Calculated properties

rVV10 predicts that monoclinic I2SSi [No. 12] (uniaxial [010] strain of -1.5%) has a volume of 32 A^3/atom.
SevenNet-l3i5 (machine-learned potential) gives rhombohedral O3ScY [No. 167] a volume of 13 A^3/atom.